With BLYP, we obtain for Sn substituting for In in Ni3In (space group Pm-3m) (1 in 8) (remark: doubtful: it includes the strain energy of another functional's geometry) a substitution energy E<sub>sub</sub> of -0.1 eV.

Calculations on Mg substituting for Zn in ZnMoO4 (space group P2/c) (1 in 8) with r²SCAN+SOC yield a substitution energy E<sub>sub</sub> of -3.0 eV.

Calculations on Ge substituting for Si (next to 6 Co, 1 Fe and 6 Si) in FeCo3Si4 (space group R3) (1 in 16) with PET-OMat-S (machine-learned potential) yield a substitution energy E<sub>sub</sub> of 1.0 eV.

With MACE-MPA-0 (machine-learned potential), we obtain for S-site Bi (next to 1 Co and 3 Cr) in Cr<sub>4</sub>CoGaS<sub>8</sub> (space group #216) (sublattice concentration 1/32) a substitution energy E<sub>sub</sub> of 2.7 eV.

Calculations on Ta-site Pb (site 2 of 2) in 6R-tantalum diselenide (sublattice concentration 1/8) with MACE-MPA-0 (machine-learned potential) (remark: doubtful: it includes the strain energy of another functional's geometry) yield a substitution energy E<sub>sub</sub> of 3.3 eV.

With MACE-MPA-0 (machine-learned potential), we obtain for N-site C (next to 2 Ti and 4 Zr) in HfZr<sub>4</sub>TiN<sub>6</sub> (space group #6) (sublattice concentration 1/12) a substitution energy E<sub>sub</sub> of 1.3 eV.

Calculations on Sb-site Sn in Hf<sub>6</sub>InSb (space group #200) (sublattice concentration 1/4) with r²SCAN yield a substitution energy E<sub>sub</sub> of 0.2 eV.

Calculations on Rh-site Ag in BaRh<sub>2</sub>In<sub>9</sub> (space group #191) (sublattice concentration 1/4) with LDA (remark: doubtful: it includes the strain energy of another functional's geometry) yield a substitution energy E<sub>sub</sub> of 1.9 eV.

With PBEsol, we obtain for Si-site Al (3-fold site) in Sc<sub>3</sub>Cu<sub>4</sub>Si<sub>4</sub> (space group #12) (sublattice concentration 1/12) a substitution energy E<sub>sub</sub> of 1.2 eV.

With PBEsol, we obtain for C-site O (site 3 of 3) in 6H-silicon carbide (space group #186) (sublattice concentration 1/24) (remark: doubtful: the cell, or its vacuum, may be too small for this result) a substitution energy E<sub>sub</sub> of -0.7 eV.

With HSE06, we obtain for Au-site Zn in Y<sub>6</sub>AuAg<sub>5</sub> (space group #10) (sublattice concentration 1/4) a substitution energy E<sub>sub</sub> of 1.1 eV.

With PBEsol, we obtain for O-site P in spinel GeCu<sub>2</sub>O<sub>4</sub> (space group #141) (sublattice concentration 1/16) (remark: doubtful: it relaxed to a cell whose proportions differ from the given one's by over 8%) a substitution energy E<sub>sub</sub> of 3.1 eV.

Calculations on Sn substituting for Nb (site 1 of 3) in Nb6CN5 (space group P-6m2) (1 in 24) with PET-OMat-S (machine-learned potential) yield a substitution energy E<sub>sub</sub> of 4.5 eV.

With HSE06, we obtain for Ta-site Pb in ditantalum silicide (Ta<sub>2</sub>Si) (space group #140) (sublattice concentration 1/16) a substitution energy E<sub>sub</sub> of 4.0 eV.

Calculations on Ni substituting for Co in VCo3 (space group Pm-3m) (1 in 24) with r²SCAN yield a substitution energy E<sub>sub</sub> of -0.2 eV.

With PET-OMat-S (machine-learned potential), we obtain for Ni substituting for Co in Ru2CoCu2Al5 (space group P4mm) (1 in 4) a substitution energy E<sub>sub</sub> of -0.2 eV.